First-principles data

We ran LDA on a nanosheet of Sb4Se5S and found that its direction-averaged hole mass mh (harmonic mean) is 0.591 m_e.
When FrK2NbO4 [I-42m] is calculated with mBEEF (remark: doubtful), the direction-averaged hole mass mh (harmonic mean) is 3.356 m_e.
We ran sX-LDA on Be3SeS2 [C2/m] and found that its direction-averaged hole mass mh (harmonic mean) is 0.578 m_e.
When MgHgO2 [C2/c] is calculated with r2SCAN (remark: doubtful), the direction-averaged hole mass mh (harmonic mean) is 1.099 m_e.
We ran r2SCAN on Y2ScH3I6 [#8] and found that its direction-averaged hole mass mh (harmonic mean) is 1.321 m_e.
When W2S3Se [#8] is calculated with rev-vdW-DF2, the direction-averaged hole mass mh (harmonic mean) is 0.746 m_e.
We ran r2SCAN+D4 on Mg3BN3 [#176] and found that its direction-averaged hole mass mh (harmonic mean) is 1.887 m_e.
We ran PBEsol+D3 on Cs4BaSrCd2As4 [#121] and found that its direction-averaged hole mass mh (harmonic mean) is 1.915 m_e and its alloy formation enthalpy from the P-4m2 parent compounds Cs2SrCdAs2 and Cs2BaCdAs2 is 1.595 meV atom⁻¹.
When Ag3BrI2 [Imm2] is calculated with r2SCAN+D4, the direction-averaged hole mass mh (harmonic mean) is 0.550 m_e.
When scheelite-type SrCrO4 is calculated with MS1, the direction-averaged hole mass mh (harmonic mean) is 3.141 m_e.
We ran r2SCAN on KLi7O4 [P-43m] and found that its direction-averaged hole mass mh (harmonic mean) is 3.157 m_e.
When RbLiTe [P4/nmm] is calculated with AK13 (remark: doubtful), the direction-averaged hole mass mh (harmonic mean) is 1.244 m_e.
We ran PBEsol on RbKZnSi [#38] and found that its direction-averaged hole mass mh (harmonic mean) is 1.127 m_e, its Voigt–Reuss–Hill shear modulus is 8.28 GPa, its Hill Young's modulus EH is 21.46 GPa, its highest Γ-point phonon frequency of the simulation cell is 349.4 1/cm, its νH is 0.296 and its polycrystalline P-wave velocity is 3.151 km s⁻¹.
We ran optB88-vdW on Pb2CdO2Cl2 [#12] and found that its direction-averaged hole mass mh (harmonic mean) is 1.413 m_e.
When Rb8SiGeO8 [#1] is calculated with PBEsol (remark: doubtful), the direction-averaged hole mass mh (harmonic mean) is 5.786 m_e.
We ran vdW-DF2 on Rb2GeClI3 [#71] and found that its direction-averaged hole mass mh (harmonic mean) is 0.257 m_e, its Voigt–Reuss–Hill shear modulus is 5.64 GPa, its Hill Young's modulus EH is 15.07 GPa, its νH is 0.337, its polycrystalline P-wave velocity is 2.539 km s⁻¹ and its transverse sound velocity vt of the polycrystalline aggregate is 1.259 km s⁻¹.
We ran SCAN on SrMgBiI [#166] and found that its direction-averaged hole mass mh (harmonic mean) is 0.312 m_e.
When a nanosheet of KPb2C2O6F [#194] (1 layer) is calculated with r2SCAN+rVV10, the direction-averaged hole mass mh (harmonic mean) is 1.912 m_e.
We ran r2SCAN+D3(BJ) on SnSi3S4Te4 [#1] and found that its direction-averaged hole mass mh (harmonic mean) is 1.418 m_e, its median optical excitation energy is 5.222 eV and its alloy formation enthalpy from the P21/c parent compounds SiSTe and SnSTe is 1.861 meV atom⁻¹.
We ran r2SCAN on AgCu2PSe4 [#121] and found that its direction-averaged hole mass mh (harmonic mean) is 0.210 m_e.
When a nanosheet of CaTlI3 [#11] (2 layers) is calculated with rVV10, the direction-averaged hole mass mh (harmonic mean) is 1.261 m_e.
We ran HSE06 on Ba8As4SeS [#216] (remark: doubtful) and found that its direction-averaged hole mass mh (harmonic mean) is 1.616 m_e.
When MoTe2 [#187] is calculated with GLLB-SC, the direction-averaged hole mass mh (harmonic mean) is 2.032 m_e.
When Cd2Ge2PAs3 [C2] is calculated with HSE06, the direction-averaged hole mass mh (harmonic mean) is 0.114 m_e.
We ran r2SCAN on KNaCu2S2 [#44] and found that its direction-averaged hole mass mh (harmonic mean) is 0.311 m_e and its alloy formation enthalpy from the P63/mmc parent compounds KCuS and NaCuS is 23.54 meV atom⁻¹.
When CaB2F8 [#12] is calculated with r2SCAN (remark: doubtful), the direction-averaged hole mass mh (harmonic mean) is 7.090 m_e.
We ran PBEsol on HgZn4S3Te2 [#8] and found that its direction-averaged hole mass mh (harmonic mean) is 0.195 m_e, its Voigt–Reuss–Hill shear modulus is 25.63 GPa, its Hill Young's modulus EH is 67.51 GPa, its νH is 0.317 and its polycrystalline P-wave velocity is 4.076 km s⁻¹.
When La2Ni2O5 [#84] is calculated with r2SCAN (remark: doubtful), the direction-averaged hole mass mh (harmonic mean) is 7.925 m_e.
When CdMg4ZnO6 [Cm] is calculated with r2SCAN (remark: doubtful), the direction-averaged hole mass mh (harmonic mean) is 2.380 m_e.
When CdHgZn3Te5 [#8] is calculated with HLE16, the direction-averaged hole mass mh (harmonic mean) is 0.305 m_e.
When Sr4CaO5 [#87] is calculated with PBEsol, the direction-averaged hole mass mh (harmonic mean) is 0.828 m_e, the Voigt–Reuss–Hill shear modulus is 62.13 GPa, the Hill Young's modulus EH is 153.5 GPa, the C11 is 185.7 GPa and the C12 is 55.20 GPa.
When K3Na3As2PH3 [R3] is calculated with HSE06, the direction-averaged hole mass mh (harmonic mean) is 0.874 m_e and the alloy formation enthalpy from the P3m1 parent compounds KNaPH and KNaAsH is 0.607 meV atom⁻¹.